First-principles data

hydroxylated monoclinic HfO2(-111) surface (2.3 terminal OH/nm², 2.3 bridging OH/nm²), O atom (bonded to C and Hf; one of 2 alike) of intact adsorbed Hf(OtBu)4, coverage = 0.57/nm2
functional: r²SCAN+rVV10
bond length O-C: 1.42 Å
bond length O-Hf: 1.93 Å
height above the adsorbate-free surface's top heavy atom: 1.9 Å

C in Fd-3m, Ge on C's site next to O on C's site, charge -2, Cs symmetry
functional: RPBE at r²SCAN's lattice
bond length O-C (at the defect): 1.268 Å

OH/H-terminated Si(100)-(2×1) (one of each per dimer, all OH on the same side of the dimer row), O atom (in a molecule with no bond to the surface; bonded to C; accepting 2 H bonds from O) of intact adsorbed acetone, coverage = 0.85/nm2
functional: r²SCAN+rVV10
remark: the surface is metastable, as it has a lower form; at best metastable, as a reacted form is lower
bond length O-C: 1.23 Å
shortest hydrogen-bond length from H to its acceptor (accepted from O): 1.78 Å
height above the adsorbate-free surface's top heavy atom: 1.3 Å

β-Si3N4(0001) slab terminated by 6.0 NH2 and 6.0 NH per square nanometer of surface, O atom (in a molecule with no bond to the surface; bonded to C and Hf) of intact adsorbed Hf(MeCp)2Me(OMe), coverage = 0.67/nm2
functional: r²SCAN+rVV10
bond length O-C: 1.39 Å
bond length O-Hf: 1.93 Å
height above the adsorbate-free surface's top heavy atom: 3.3 Å